Calculated properties

Task: estimate the GGA-PBEsol result for GeMg2O6Ti [R3] (biaxially strained by +1.5% in the (0001) plane) (remark: doubtful).
Answer: directional harmonic mean hole mass ⟨1/mh*⟩⁻¹ 1.226 mₑ

Q: What does GGA-PBE give for the cadmium gallium tin oxide Cd3Ga2SnO8 [Cm] (biaxially strained by +2% in the (100) plane)?
A: The V/N is 13.7 Å³/atom.

Task: estimate the GFN1-xTB (tight binding) result for B7InN8 [Cmm2] (remark: doubtful: it relaxed to a cell whose proportions differ from the given one's by over 8%).
Answer: directional harmonic mean hole mass ⟨1/mh*⟩⁻¹ 0.876 mₑ

Task: estimate the GGA-PBEsol result for TaZrCN [R3m] (on the lattice of TaNbCN).
Answer: mean density of states in a window of roughly ±0.2 eV centred on EF 0.279 states/eV per atom, mean Fermi speed 8.121 10⁵ m/s, Drude ħω_p (rms average over x, y and z) 7.096 eV, ωp (basal plane) 7.594 eV, Drude ħω_p (c-axis component) 5.976 eV and orientationally averaged ρλ figure of merit 8.870 10⁻¹⁶ Ω m²

Q: What does revPBE give for Co3PdPt2 intermetallic [P3m1]?
A: The mean density of states in a window of roughly ±0.2 eV centred on EF is 1.013 states/eV per atom, the spin polarization around the Fermi energy is -64.03 % and the maximum atom-resolved spin moment is 1.986 Bohr magnetons.

Q: What does GGA-PBEsol give for Pb2TiSnO6 [P4/mmm]?
A: The lowest q = 0 optical phonon frequency ν_opt (minus sign if imaginary) is -205.6 cm-1.

Q: What does LDA give for GaGe2SbTe5 [P3m1] (remark: doubtful: it includes the strain energy of another functional's geometry)?
A: The ΔHf is -0.10 eV atom⁻¹.

Q: What does PET-OMat-S (machine-learned potential) give for the tantalum vanadium antimonide Ta3V3Sb2 [Pmm2]?
A: The V/N is 17.1 Å³/atom.